Computed values

## (001) TiN surface, slab thickness = 6.4 Å
PBEsol results
remark: doubtful: it includes the strain energy of another functional's geometry
surface formation energy: 1.6 J/m²